According to PBEsol on HSE06 geometries, Bi on Ti's site in anatase TiO2 (I41/amd) (charge 0, spin 1/2, about D2d symmetry, nucleus: Bi with 6 O at 2.11 to 2.18 Å, part of the defect and with the most spin) (remark: this charge is never the stable one; the isotropic part lacks core polarization) has a Fermi contact hyperfine coupling of ²⁰⁹Bi of 23287 MHz and a b for ²⁰⁹Bi (A∥ = a + 2b) of -3.55 MHz.
At the PBEsol on HSE06 geometries level, a Bi-on-Si substitution (BiSi) in β-trisilicon tetranitride (charge -2, spin 1/2, about Cs symmetry, nucleus: Bi with 4 N at 2.17 to 2.55 Å, part of the defect and with the most spin) (remark: the isotropic part lacks core polarization) shows a Fermi contact hyperfine coupling of ²⁰⁹Bi of -1152 MHz and a b for ²⁰⁹Bi (A∥ = a + 2b) of 619 MHz.